DFT results

According to r2SCAN meta-GGA, intermetallic NbNiZn (P-62m) has an absorption of a small sphere in water (400 to 700 nm) of 11 μm²/μm³ and an absorption of a small sphere in water (700 to 1350 nm) of 3.7 μm²/μm³. According to r2SCAN shifted to the HSE06 gap, BaB2S4 (P2_1/c) has an onset of direct absorption at 1 per μm of 4.03 eV, a calculated onset above band gap of 0.37 eV, an onset of direct absorption at 10 per μm of 4.62 eV, a direct absorption at 589 nm of 0.00 per μm and an efficiency of an ideal solar cell 0.5 μm thick by direct absorption of 0.2 %.